DFT-r2SCAN predicts that MgCdS2 (P4/mmm) (pressure: 6 GPa) has an atomic volume of 18 A^3/atom. DFT-r2SCAN predicts that C4H6 (C2/m) (-2.25% equibiaxial strain in (001)) has a calculated VBM–CBM gap of 5.2 eV.